Simulation summary

| formula | space group | case | theory | remark | result | lab value |
|---|---|---|---|---|---|---|
| Ga2Al3P2As3 | Imm2 | - | PBEsol | - | lattice constant a 3.952 Å; b-axis lattice constant 3.952 Å; unit-cell parameter c 27.92 Å; D_calc 3.863 g/cm3; ⟨d_NN⟩ 2.413 Å | - |
| CaMgPBr | R3m | - | MACE-MPA-0+D3(BJ) (machine-learned potential) | - | wavenumber of the lowest-lying optical phonon at the Brillouin zone centre (negative if imaginary) 81.03 cm⁻¹ | - |
| La2ZrN2S2 | P-6m2 | - | SevenNet-l3i5 (machine-learned potential) | without LO-TO splitting | highest phonon wavenumber at q = 0 (without LO–TO splitting) 519 cm⁻¹ | - |
| GeBi3SbTe7 | P3m1 | - | rev-vdW-DF2 | - | theoretical direct gap E_g,dir 0.368 eV | - |
| SnBi2P2I2 | R3m | pressure: 6 GPa | PBE+D3(BJ) | - | average volume per atom 25.4 Å³/atom | - |
| GeSi2O6 | C222 | uniaxial strain ε = +3% along [001] | PBEsol | - | theoretical direct gap E_g,dir 4.511 eV | - |
| cubic lithium niobate | - | - | GW (G0W0 from LDA) | - | theoretical direct gap E_g,dir 3.734 eV | LiNbO3 (R3c): smallest direct gap 3.9 eV (single crystal, 298 K, direct transition) |
| ordered As2S0.5Se2.5 | - | free-standing 2D crystal | HSE06@PBE | - | electron affinity 4.25 eV | - |
| Na4SnO3 | Cc | -0.8% biaxial strain in the (100) plane | PBE0@PBE | - | theoretical direct gap E_g,dir 3.561 eV | - |
| ThCo2Sn2 | P4/nmm | AFM, alternating (100) planes | r²SCAN | - | N(E) within ~0.2 eV of E_F 0.754 states/eV per atom; largest local spin magnetic moment μ_spin 1.297 μB | - |
| L12 Ni3Pt | - | - | WC | - | theoretical bandgap energy 0.00 eV | - |
| Ni3Ag3Bi2 | Pm | in the unit cell of Ni3Ag3Sn2 | PBE | - | N(E) within ~0.2 eV of E_F 0.514 states/eV per atom | - |
| PbZnI4 | P3m1 | - | PBE+D3(BJ) | - | D_calc 5.997 g/cm3; ⟨d_NN⟩ 3.048 Å; lattice constant a 4.223 Å; unit-cell parameter c 13.99 Å; average distance from the Zn site to its 6 nearest neighbors 2.898 Å | - |
| ordered K0.5Li0.5TaS3 | Cmmm | - | MACE-MPA-0 (machine-learned potential) | - | formation energy from the elements -0.89 eV per atom | - |
| 4H-SiC | P63mc | -3% uniaxial strain along [0001] | PBE | - | theoretical bandgap energy 2.01 eV | unstrained SiC (4H, P63mc): band gap 3.2 eV (300 K) |
| Au2In | P63/mmc | - | PBEsol | - | average volume per atom 18.8 Å³/atom | - |